HBr adsorbed on hydroxylated monoclinic HfO2(001), with 7.6 bridging OH per nm², coverage 0.95 per nm², intact
functional: HSE06-D3//r2SCAN+rVV10
remark: not checked against measurements; at best metastable, as a reacted form is lower in r2SCAN+rVV10
adsorption energy (negative if bound): -0.44 eV

HF/a-Al2O3 with 7.2 surface OH groups per nm², molecularly adsorbed at 0.90 per nm²
functional: RPA@PBEsol//r2SCAN+rVV10
remark: not checked against measurements; one small patch, and a learned potential made the glass; the surface is metastable, as it has a lower form; at best metastable, as a reacted form is lower in r2SCAN+rVV10
adsorption energy (negative if bound): -0.70 eV